Formula	Space group	System	Theory	Remark	Result
Ga2Al2As3Sb	Cmm2	-	HLE17	-	conduction-band effective mass 0.07 m_0
TiTaW2	F-43m	-	BEEF-vdW	-	bulk modulus B$_0$ 222 GPa
CaMgO2	P3121	-	r²SCAN	-	formation energy -2.89 eV per atom
Cu1 Mg1 Pb1 Pt1	F$\bar{4}$3m	-	HSE	-	calculated band gap 0.00 eV
Br6 Cs1 Li2 Sb1	R$\bar{3}$	-	optB88-vdW	-	c$_{33}$ 26.04 GPa; c$_{44}$ 5.44 GPa; Voigt-Reuss-Hill Poisson ratio ν$_{VRH}$ 0.307; longitudinal wave speed c$_L$ in a polycrystal 2.720 km/s; S-wave velocity of the polycrystalline material 1.434 km/s; θ$_D$ from the mean sound velocity 146.6 K
WMoO6	R3m	-1% uniaxial strain along [0001]	r²SCAN	without LO-TO splitting	highest optical phonon frequency at Γ 1064 cm-1
K5H4F	R-3m	-	GGA-PBEsol	without LO-TO splitting	highest optical phonon frequency at Γ 788 cm-1
Al1 As3 B1 In1	Pmn2$_1$	-	optPBE-vdW	-	conduction-band effective mass 0.05 m_0
Cl6 Cs1 Na1 Sr2	R3	-	GGA-PBEsol	-	static dielectric constant 7.1
Ba4 N1 P1	P2/m	-	BEEF-vdW	-	formation energy -0.64 eV per atom
RhInSn	Ima2	-	optB88-vdW	-	cell volume per atom 21.0 Å³/atom
Al2 Ru5	R$\bar{3}$m	-	r2SCAN-L	-	density of states N(E) averaged over approximately E$_F$ ± 0.2 eV 0.812 states/eV per atom; spin polarisation in the vicinity of the Fermi level -4.34 %; largest atomic spin magnetic moment 1.313 μ_B
NaSr2InI6	R3	-	GGA-PBEsol	-	cell volume per atom 43.3 Å³/atom
K1 O2 Rb1 Tl2	Cm	-	HSE	-	S-wave velocity of the polycrystalline material 1.383 km/s; θ$_D$ from the mean sound velocity 156.0 K
WNi2Ag	P4/mmm	-	MACE-MPA-0 (machine-learned potential)	without LO-TO splitting	highest optical phonon frequency at Γ 203 cm-1
Sc2NbVO7	Cm	-	r²SCAN	-	mean separation ⟨d⟩ between vanadium and its 4 closest neighbors 1.893 angstrom; mean separation ⟨d⟩ between niobium and its 4 closest neighbors 1.873 angstrom
Al3 Li2 Ni1 Y3	P$\bar{6}$2m	on the lattice of Y3NiZn2Al3	HSE	-	calculated band gap 0.00 eV
B1 In2 N1 Zr4	P$\bar{3}$m1	-	MACE-MPA-0 (machine-learned potential)	-	c$_{44}$ 59.49 GPa; Voigt-Reuss-Hill Poisson ratio ν$_{VRH}$ 0.295; longitudinal wave speed c$_L$ in a polycrystal 5.161 km/s; S-wave velocity of the polycrystalline material 2.784 km/s; θ$_D$ from the mean sound velocity 350.8 K
As1 Ga6 Sb5	P3m1	-	GGA-PBEsol	-	isotropic shear modulus μ (Hill approximation) 31.36 GPa; Hill-averaged Young's modulus 78.71 GPa; c$_{11}$ 100.3 GPa; c$_{12}$ 33.75 GPa; c$_{13}$ 26.74 GPa; c$_{33}$ 106.5 GPa
P4 Pd2 Sr1	I4/mmm	-	PET-MAD-S 1.6 (machine-learned potential)	without LO-TO splitting	highest optical phonon frequency at Γ 502 cm-1
O2 Pb1 S2 Sr1 Zn2	P3m1	-	rVV10	-	c$_{33}$ 96.13 GPa; c$_{44}$ 28.98 GPa; Voigt-Reuss-Hill Poisson ratio ν$_{VRH}$ 0.314
I1 In3 O4	P4/mmm	on the lattice of Bi3O4I	HSE	-	calculated band gap 0.00 eV
Na2AgCl3	Immm	-	HSE	-	calculated E$_g$^dir 4.578 eV
Cu3 Sc2 Ti1	Cmmm	-	rev-vdW-DF2	-	density of states N(E) averaged over approximately E$_F$ ± 0.2 eV 1.076 states/eV per atom; spin polarisation in the vicinity of the Fermi level 28.00 %; largest atomic spin magnetic moment 0.550 μ_B